{"formula": "Zn and Si co-doped wurtzite GaN (8.33% and 8.33% of cation sites, respectively)", "case": "fully relaxed, single Ga40Zn4Si4N48 SQS, single domain", "xc": "DFT-r2SCAN", "remark": "not checked against measurements", "piezoelectric tensor component e33 [C/m2]": 0.67, "piezoelectric tensor component e31 [C/m2]": -0.41, "piezoelectric tensor component e15 [C/m2]": -0.27, "effective piezoelectric stress coefficient e31,f of a clamped film [C/m2]": -0.58}
{"formula": "wurtzite Zn0.67Mg0.33O with aluminum substituted on 8.33% of cation sites and a compensating cation-vacancy concentration of 4.17% of cation sites", "case": "fully relaxed, single Zn26Mg16Al4O48 SQS, single domain", "xc": "r2SCAN+rVV10", "remark": "not checked against measurements", "piezoelectric tensor component e33 [C/m2]": 1.77, "piezoelectric tensor component e31 [C/m2]": -0.63, "piezoelectric tensor component e15 [C/m2]": -0.45, "effective piezoelectric stress coefficient e31,f of a clamped film [C/m2]": -1.84}
{"formula": "Y,Ce-codoped polar orthorhombic (Pca2_1) Hf0.5Zr0.5O2 with Y on 12.5% and Ce on 6.25% of the cation sites and compensating vacancies on 3.12% of the O sites", "case": "no applied stress, random alloy modelled by one Hf13Zr13Y4Ce2O62 SQS, single-domain, axis convention: 1 the longest axis, 3 parallel to P on the fluorite-referenced branch", "xc": "DFT-PBEsol", "remark": "not checked against measurements; the polar phase is strongly distorted; a more distorted form of the stress-free polar phase is lower; functionals disagree widely", "piezoelectric tensor component e33 [C/m2]": -0.37}
{"formula": "polar orthorhombic (Pca21) Hf0.5Zr0.5O2 with Sc on 12.5% of the cation sites and Nb on 12.5% of the cation sites", "case": "stress-free, one quasi-random Hf12Zr12Sc4Nb4O64 cell, single domain, axis 1 the long one and 3 along the polarization as counted from fluorite", "xc": "DFT-PBEsol", "remark": "not checked against measurements", "piezoelectric tensor component e33 [C/m2]": -1.48, "piezoelectric tensor component e31 [C/m2]": -2.04, "piezoelectric tensor component e32 [C/m2]": -1.78, "piezoelectric tensor component e15 [C/m2]": -0.37, "piezoelectric tensor component e24 [C/m2]": 0.75}
{"formula": "wurtzite AlN co-doped with Si on 2.08% of cation sites and C on 2.08% of anion sites", "case": "fully relaxed, single Al47SiCN47 SQS, single domain", "xc": "r2SCAN+rVV10", "remark": "not checked against measurements", "piezoelectric tensor component e33 [C/m2]": 1.51, "piezoelectric tensor component e31 [C/m2]": -0.60, "piezoelectric tensor component e15 [C/m2]": -0.31, "effective piezoelectric stress coefficient e31,f of a clamped film [C/m2]": -1.01}
{"formula": "Sr and Ti co-doped wurtzite GaN (8.33% and 8.33% of cation sites, respectively)", "case": "fully relaxed, single Ga40Sr4Ti4N48 SQS, single domain", "xc": "DFT-HSE06", "remark": "not checked against measurements", "piezoelectric tensor component e33 [C/m2]": 0.82, "piezoelectric tensor component e31 [C/m2]": -0.29, "piezoelectric tensor component e15 [C/m2]": -0.29, "effective piezoelectric stress coefficient e31,f of a clamped film [C/m2]": -0.56}
{"formula": "wurtzite-structure AlN with 4.17% of its cation sites occupied by Fe", "case": "fully relaxed, single Al46Fe2N48 SQS, single domain", "xc": "DFT-r2SCAN", "remark": "not checked against measurements", "piezoelectric tensor component e33 [C/m2]": 1.43, "piezoelectric tensor component e31 [C/m2]": -0.56, "piezoelectric tensor component e15 [C/m2]": -0.29, "effective piezoelectric stress coefficient e31,f of a clamped film [C/m2]": -0.97}
{"formula": "wurtzite Al0.75Sc0.25N in which Zn replaces 18.8% of the cations and 6.25% of the N sites are left vacant for charge compensation", "case": "fully relaxed, single Al27Sc12Zn9N45 SQS, single domain", "xc": "DFT-HSE06", "remark": "not checked against measurements", "piezoelectric tensor component e33 [C/m2]": 2.09, "piezoelectric tensor component e31 [C/m2]": -0.50, "piezoelectric tensor component e15 [C/m2]": -0.20, "effective piezoelectric stress coefficient e31,f of a clamped film [C/m2]": -1.71}
{"formula": "Gd-substituted polar orthorhombic ZrO2 with Gd on 12.5% of cation sites and 3.12% of the O sites vacant to compensate it", "case": "no applied stress, random alloy modelled by one Zr28Gd4O62 SQS, single-domain, axis convention: 1 the longest axis, 3 parallel to P on the fluorite-referenced branch", "xc": "r2SCAN+rVV10", "remark": "not checked against measurements; a more distorted form of the stress-free polar phase is lower", "piezoelectric tensor component e33 [C/m2]": -1.12, "piezoelectric tensor component e31 [C/m2]": -0.15, "piezoelectric tensor component e32 [C/m2]": -1.19, "piezoelectric tensor component e15 [C/m2]": 0.04, "piezoelectric tensor component e24 [C/m2]": 0.84}
{"formula": "Zn and Hf co-doped wurtzite AlN (8.33% and 8.33% of cation sites, respectively)", "case": "(0001) thin film under -3% biaxial strain, one quasirandom Al40Zn4Hf4N48 supercell, monodomain state", "xc": "DFT-r2SCAN", "remark": "not checked against measurements", "piezoelectric tensor component e33 [C/m2]": 1.19, "piezoelectric tensor component e31 [C/m2]": -0.81, "piezoelectric tensor component e15 [C/m2]": -0.53, "effective piezoelectric stress coefficient e31,f of a clamped film [C/m2]": -1.17}
{"formula": "wurtzite-structure Al0.83Sc0.17N with 16.7% of its cation sites occupied by Y", "case": "fully relaxed, single Al32Sc8Y8N48 SQS, single domain", "xc": "DFT (LDA)", "remark": "not checked against measurements", "piezoelectric tensor component e33 [C/m2]": 2.49, "piezoelectric tensor component e31 [C/m2]": -0.79, "piezoelectric tensor component e15 [C/m2]": -0.37, "effective piezoelectric stress coefficient e31,f of a clamped film [C/m2]": -2.36}
{"formula": "polar orthorhombic (Pca21) HfO2 with Mg on 3.12% of the cation sites and compensating vacancies on 1.56% of the O sites", "case": "(001) film at -3% biaxial strain, one quasi-random Hf31MgO63 cell, single domain, axis 1 the long one and 3 along the polarization as counted from fluorite", "xc": "DFT-r2SCAN", "remark": "not checked against measurements", "piezoelectric tensor component e33 [C/m2]": -0.13, "piezoelectric tensor component e31 [C/m2]": -0.56, "piezoelectric tensor component e32 [C/m2]": -1.51, "piezoelectric tensor component e15 [C/m2]": 0.02, "piezoelectric tensor component e24 [C/m2]": 0.83}
{"formula": "polar orthorhombic ZrO2 (space group 29) with a cation-site Ce fraction of 6.25%", "case": "Zr30Ce2O64 SQS (one configuration), (001) film, in-plane strain 0% biaxial, single domain, long axis labelled 1, polarization axis labelled 3 with its sense taken from the fluorite parent", "xc": "r2SCAN+rVV10", "remark": "not checked against measurements", "piezoelectric tensor component e33 [C/m2]": -1.77, "piezoelectric tensor component e31 [C/m2]": -1.63, "piezoelectric tensor component e32 [C/m2]": -1.92, "piezoelectric tensor component e15 [C/m2]": -0.22, "piezoelectric tensor component e24 [C/m2]": 0.73}
{"formula": "polar orthorhombic (Pca21) HfO2 with Sc on 9.38% of the cation sites and P on 9.38% of the cation sites", "case": "no applied stress, random alloy modelled by one Hf26Sc3P3O64 SQS, single-domain, axis convention: 1 the longest axis, 3 parallel to P on the fluorite-referenced branch", "xc": "DFT-HSE06", "remark": "not checked against measurements; functionals disagree widely", "piezoelectric tensor component e33 [C/m2]": -0.52}
{"formula": "Zn and Ti co-doped wurtzite AlN (16.7% and 16.7% of cation sites, respectively)", "case": "(0001) thin film under -2% biaxial strain, one quasirandom Al32Zn8Ti8N48 supercell, monodomain state", "xc": "DFT-r2SCAN", "remark": "not checked against measurements", "piezoelectric tensor component e33 [C/m2]": 1.04, "piezoelectric tensor component e31 [C/m2]": -0.64, "piezoelectric tensor component e15 [C/m2]": -0.35, "effective piezoelectric stress coefficient e31,f of a clamped film [C/m2]": -1.01}
{"formula": "wurtzite-structure GaN with 16.7% of its cation sites occupied by Gd", "case": "(0001) thin film under +3% biaxial strain, one quasirandom Ga40Gd8N48 supercell, monodomain state", "xc": "DFT (LDA)", "remark": "not checked against measurements", "piezoelectric tensor component e33 [C/m2]": 1.84, "piezoelectric tensor component e31 [C/m2]": -0.38, "piezoelectric tensor component e15 [C/m2]": -0.18, "effective piezoelectric stress coefficient e31,f of a clamped film [C/m2]": -1.11}